When the (100) Th<sub>2</sub>Pd<sub>2</sub>In surface [No. 127] (15.6 Å film) is calculated with r2SCAN, the N(E) within ~0.2 eV of E<sub>F</sub> is 0.777 states/eV per atom.
We ran WC on Sr4SnP [P4/mmm] and found that its N(E) within ~0.2 eV of E<sub>F</sub> is 0.465 states/eV per atom.
We ran PBEsol on the (001) Mn<sub>3</sub>CoSi surface [No. 198] (9.0 Å film) (remark: doubtful: the cells may be in different spin or electronic states, so their differences needn't come from the stated change) and found that its N(E) within ~0.2 eV of E<sub>F</sub> is 1.064 states/eV per atom and its electron spin polarization in an energy window around E<sub>F</sub> is -1.98 %.
When the (11-20) Mn<sub>3</sub>Fe<sub>3</sub>Co surface [No. 160] (6.1 Å film) is calculated with optPBE-vdW (remark: not the ground state; doubtful), the N(E) within ~0.2 eV of E<sub>F</sub> is 1.274 states/eV per atom, the electron spin polarization in an energy window around E<sub>F</sub> is -5.10 % and the largest on-site spin moment is 2.981 μB.
We ran PBEsol+SOC on a thin (10-10)-oriented layer of CoSn (about 10 Å thick, with Si for the outermost Sn) and found that its N(E) within ~0.2 eV of E<sub>F</sub> is 0.929 states/eV per atom, its largest on-site spin moment is 0.415 μB and its maximum absolute m<sub>orb</sub> over all atomic sites is 0.043 μB.
When the (100) surface of Ba2Mn3As2O2 [I4/mmm] (7.8 Å film) is calculated with PBEsol (remark: not the ground state), the N(E) within ~0.2 eV of E<sub>F</sub> is 0.622 states/eV per atom, the electron spin polarization in an energy window around E<sub>F</sub> is -32.68 % and the largest on-site spin moment is 3.720 μB.
We ran HSE06 on IrO3 [R-3c] and found that its N(E) within ~0.2 eV of E<sub>F</sub> is 0.281 states/eV per atom.
When FeCo<sub>5</sub>Zn<sub>2</sub> [No. 139] is calculated with LDA, the N(E) within ~0.2 eV of E<sub>F</sub> is 0.858 states/eV per atom, the electron spin polarization in an energy window around E<sub>F</sub> is -56.35 % and the largest on-site spin moment is 2.746 μB.
We ran PBEsol on the (11-20) surface of TiTaW [P3m1] (4.5 Å film) and found that its N(E) within ~0.2 eV of E<sub>F</sub> is 1.516 states/eV per atom.
We ran r2SCAN+SOC on the (110) NbW<sub>5</sub>Mo<sub>4</sub> surface [No. 123] (8.9 Å film) (remark: doubtful) and found that its N(E) within ~0.2 eV of E<sub>F</sub> is 0.696 states/eV per atom.
When Co<sub>2</sub>CuAl<sub>4</sub> [No. 139] is calculated with PBEsol, the N(E) within ~0.2 eV of E<sub>F</sub> is 0.852 states/eV per atom, the shear modulus (VRH average) is 57.76 GPa, the VRH Young's modulus is 148.8 GPa, the elastic stiffness coefficient c<sub>11</sub> is 184.6 GPa, the elastic stiffness coefficient c<sub>12</sub> is 81.63 GPa and the elastic stiffness coefficient c<sub>13</sub> is 90.75 GPa.
When the (11-20) AuSb surface [No. 166] (8.2 Å film) is calculated with PBEsol, the N(E) within ~0.2 eV of E<sub>F</sub> is 0.369 states/eV per atom.